We ran PBEsol on Ag2ScInBr6 (R3) and found that its single-crystal elastic constant C13 is 24.75 GPa, its single-crystal elastic constant C33 is 40.87 GPa, its single-crystal elastic constant C44 is 7.28 GPa, its Poisson's ratio ν<sub>H</sub> in the Hill approximation is 0.398, its aggregate compressional wave velocity V<sub>P</sub> is 2.760 km s⁻¹ and its transverse acoustic velocity v<sub>T</sub> in polycrystalline form is 1.134 km s⁻¹.

When Y<sub>2</sub>SiTe (P4/mmm) is calculated with HSE06, the single-crystal elastic constant C13 is 19.41 GPa, the single-crystal elastic constant C33 is 177.2 GPa, the single-crystal elastic constant C44 is 28.39 GPa, the Poisson's ratio ν<sub>H</sub> in the Hill approximation is 0.265, the aggregate compressional wave velocity V<sub>P</sub> is 4.830 km s⁻¹ and the transverse acoustic velocity v<sub>T</sub> in polycrystalline form is 2.730 km s⁻¹.

We ran PBEsol on CaPbTe2 (R-3m) and found that its single-crystal elastic constant C13 is 33.14 GPa, its single-crystal elastic constant C33 is 64.34 GPa, its single-crystal elastic constant C44 is 37.11 GPa, its Poisson's ratio ν<sub>H</sub> in the Hill approximation is 0.263, its aggregate compressional wave velocity V<sub>P</sub> is 3.408 km s⁻¹ and its transverse acoustic velocity v<sub>T</sub> in polycrystalline form is 1.933 km s⁻¹.

We ran HSE06 on LaAu<sub>2</sub>Al (R-3m) and found that its single-crystal elastic constant C13 is 72.80 GPa, its single-crystal elastic constant C33 is 93.31 GPa, its single-crystal elastic constant C44 is 21.08 GPa, its Poisson's ratio ν<sub>H</sub> in the Hill approximation is 0.369, its aggregate compressional wave velocity V<sub>P</sub> is 3.433 km s⁻¹ and its transverse acoustic velocity v<sub>T</sub> in polycrystalline form is 1.564 km s⁻¹.

We ran HISS on V<sub>2</sub>CuAl (P4/mmm) and found that its single-crystal elastic constant C13 is 128.6 GPa, its single-crystal elastic constant C33 is 271.5 GPa, its single-crystal elastic constant C44 is 112.0 GPa and its Poisson's ratio ν<sub>H</sub> in the Hill approximation is 0.367.

We ran PBEsol on Sc<sub>2</sub>InSe (R-3m) and found that its single-crystal elastic constant C13 is 60.75 GPa, its single-crystal elastic constant C33 is 120.6 GPa, its single-crystal elastic constant C44 is 57.08 GPa, its intraband plasma frequency ω<sub>p</sub> (isotropic average) is 3.603 eV, its ω<sub>p</sub> (basal plane) is 3.772 eV and its free-carrier plasma energy in the c direction is 3.239 eV.

When Sr<sub>2</sub>PdAl (R3m) is calculated with PBEsol, the single-crystal elastic constant C13 is 13.80 GPa, the single-crystal elastic constant C33 is 26.17 GPa, the single-crystal elastic constant C44 is 5.75 GPa, the intraband plasma frequency ω<sub>p</sub> (isotropic average) is 3.893 eV, the ω<sub>p</sub> (basal plane) is 4.098 eV and the free-carrier plasma energy in the c direction is 3.446 eV.

We ran PBEsol on Ca<sub>2</sub>BiI (R-3m) and found that its single-crystal elastic constant C13 is 16.42 GPa, its single-crystal elastic constant C33 is 36.57 GPa, its single-crystal elastic constant C44 is 14.60 GPa, its Poisson's ratio ν<sub>H</sub> in the Hill approximation is 0.264, its aggregate compressional wave velocity V<sub>P</sub> is 3.017 km s⁻¹ and its transverse acoustic velocity v<sub>T</sub> in polycrystalline form is 1.709 km s⁻¹.

We ran PBEsol on Li<sub>2</sub>CuPS<sub>4</sub> (I-4) and found that its single-crystal elastic constant C13 is 42.31 GPa, its single-crystal elastic constant C33 is 61.93 GPa, its single-crystal elastic constant C44 is 30.45 GPa and its aggregate compressional wave velocity V<sub>P</sub> is 5.251 km s⁻¹.

We ran PBEsol on Cd<sub>6</sub>ZnSe<sub>7</sub> (R3m) and found that its single-crystal elastic constant C13 is 37.81 GPa, its single-crystal elastic constant C33 is 88.06 GPa, its single-crystal elastic constant C44 is 14.19 GPa, its Poisson's ratio ν<sub>H</sub> in the Hill approximation is 0.360, its aggregate compressional wave velocity V<sub>P</sub> is 3.652 km s⁻¹ and its transverse acoustic velocity v<sub>T</sub> in polycrystalline form is 1.707 km s⁻¹.

When ZrIn<sub>2</sub>Ga (I4/mmm) is calculated with HSE06, the single-crystal elastic constant C13 is 42.55 GPa, the single-crystal elastic constant C33 is 173.1 GPa, the single-crystal elastic constant C44 is 67.42 GPa, the Poisson's ratio ν<sub>H</sub> in the Hill approximation is 0.216, the aggregate compressional wave velocity V<sub>P</sub> is 4.787 km s⁻¹ and the transverse acoustic velocity v<sub>T</sub> in polycrystalline form is 2.882 km s⁻¹.

We ran PBEsol on CsNaS (P-6m2) and found that its single-crystal elastic constant C13 is 7.36 GPa, its single-crystal elastic constant C33 is 31.31 GPa, its single-crystal elastic constant C44 is 7.86 GPa, its Poisson's ratio ν<sub>H</sub> in the Hill approximation is 0.290, its aggregate compressional wave velocity V<sub>P</sub> is 3.222 km s⁻¹ and its transverse acoustic velocity v<sub>T</sub> in polycrystalline form is 1.752 km s⁻¹.

We ran PBEsol on ordered Hf<sub>0.5</sub>Ti<sub>0.5</sub>Al (P4/mmm) and found that its single-crystal elastic constant C13 is 88.85 GPa, its single-crystal elastic constant C33 is 171.6 GPa, its single-crystal elastic constant C44 is 112.0 GPa, its Poisson's ratio ν<sub>H</sub> in the Hill approximation is 0.258, its aggregate compressional wave velocity V<sub>P</sub> is 5.532 km s⁻¹ and its transverse acoustic velocity v<sub>T</sub> in polycrystalline form is 3.159 km s⁻¹.

When TaAu<sub>3</sub> (P4/mmm) is calculated with PBEsol, the single-crystal elastic constant C13 is 172.1 GPa, the single-crystal elastic constant C33 is 232.6 GPa, the single-crystal elastic constant C44 is 71.19 GPa, the Poisson's ratio ν<sub>H</sub> in the Hill approximation is 0.381, the aggregate compressional wave velocity V<sub>P</sub> is 3.689 km s⁻¹ and the transverse acoustic velocity v<sub>T</sub> in polycrystalline form is 1.618 km s⁻¹.

When BAl<sub>2</sub>P<sub>2</sub>As (P3m1) is calculated with PBEsol, the single-crystal elastic constant C13 is 51.22 GPa, the single-crystal elastic constant C33 is 222.6 GPa, the single-crystal elastic constant C44 is 44.60 GPa, the Poisson's ratio ν<sub>H</sub> in the Hill approximation is 0.266, the Vickers hardness (empirical model) is 7.728 GPa and the aggregate compressional wave velocity V<sub>P</sub> is 7.229 km s⁻¹.

We ran GAM on KAlSi (P-6m2) and found that its single-crystal elastic constant C13 is 2.10 GPa, its single-crystal elastic constant C33 is 44.83 GPa, its single-crystal elastic constant C44 is 10.98 GPa, its Poisson's ratio ν<sub>H</sub> in the Hill approximation is 0.217, its aggregate compressional wave velocity V<sub>P</sub> is 5.968 km s⁻¹ and its transverse acoustic velocity v<sub>T</sub> in polycrystalline form is 3.588 km s⁻¹.

We ran PBEsol on TiNbP<sub>2</sub> (R3m) and found that its single-crystal elastic constant C13 is 141.1 GPa, its single-crystal elastic constant C33 is 253.9 GPa, its single-crystal elastic constant C44 is 131.5 GPa, its intraband plasma frequency ω<sub>p</sub> (isotropic average) is 3.894 eV, its ω<sub>p</sub> (basal plane) is 3.691 eV and its free-carrier plasma energy in the c direction is 4.273 eV.

When Cs<sub>2</sub>CaO<sub>2</sub> (P-3m1) is calculated with PBEsol, the single-crystal elastic constant C13 is 3.96 GPa, the single-crystal elastic constant C33 is 16.65 GPa, the single-crystal elastic constant C44 is 1.71 GPa and the Poisson's ratio ν<sub>H</sub> in the Hill approximation is 0.299.

We ran HISS on VRuNi (P-6m2) and found that its single-crystal elastic constant C13 is 157.3 GPa, its single-crystal elastic constant C33 is 583.6 GPa, its single-crystal elastic constant C44 is 45.16 GPa, its Poisson's ratio ν<sub>H</sub> in the Hill approximation is 0.345, its aggregate compressional wave velocity V<sub>P</sub> is 6.476 km s⁻¹ and its transverse acoustic velocity v<sub>T</sub> in polycrystalline form is 3.147 km s⁻¹.

When MgTi<sub>2</sub>W (P4/mmm) is calculated with PBEsol, the single-crystal elastic constant C13 is 70.53 GPa, the single-crystal elastic constant C33 is 97.76 GPa, the single-crystal elastic constant C44 is 51.85 GPa, the Poisson's ratio ν<sub>H</sub> in the Hill approximation is 0.286, the aggregate compressional wave velocity V<sub>P</sub> is 4.758 km s⁻¹ and the transverse acoustic velocity v<sub>T</sub> in polycrystalline form is 2.603 km s⁻¹.

We ran LDA on NbNi (P4/mmm) and found that its single-crystal elastic constant C13 is 174.7 GPa, its single-crystal elastic constant C33 is 337.4 GPa, its single-crystal elastic constant C44 is 119.5 GPa, its Poisson's ratio ν<sub>H</sub> in the Hill approximation is 0.391, its aggregate compressional wave velocity V<sub>P</sub> is 5.611 km s⁻¹ and its transverse acoustic velocity v<sub>T</sub> in polycrystalline form is 2.376 km s⁻¹.

We ran PBEsol on Mg<sub>2</sub>SrO<sub>3</sub> (P-3m1) and found that its single-crystal elastic constant C13 is 65.64 GPa, its single-crystal elastic constant C33 is 277.9 GPa, its single-crystal elastic constant C44 is 85.20 GPa, its Poisson's ratio ν<sub>H</sub> in the Hill approximation is 0.248, its aggregate compressional wave velocity V<sub>P</sub> is 7.219 km s⁻¹ and its transverse acoustic velocity v<sub>T</sub> in polycrystalline form is 4.178 km s⁻¹.

When Zr<sub>2</sub>InN (R3m) is calculated with PBEsol, the single-crystal elastic constant C13 is 95.63 GPa, the single-crystal elastic constant C33 is 241.5 GPa, the single-crystal elastic constant C44 is 85.39 GPa, the intraband plasma frequency ω<sub>p</sub> (isotropic average) is 3.518 eV, the ω<sub>p</sub> (basal plane) is 3.861 eV and the free-carrier plasma energy in the c direction is 2.706 eV.

When ordered Ba<sub>0.25</sub>Sr<sub>0.75</sub>S (P4/mmm) is calculated with PBEsol, the single-crystal elastic constant C13 is 18.30 GPa, the single-crystal elastic constant C33 is 116.7 GPa, the single-crystal elastic constant C44 is 23.33 GPa, the Poisson's ratio ν<sub>H</sub> in the Hill approximation is 0.244, the aggregate compressional wave velocity V<sub>P</sub> is 4.872 km s⁻¹ and the transverse acoustic velocity v<sub>T</sub> in polycrystalline form is 2.835 km s⁻¹.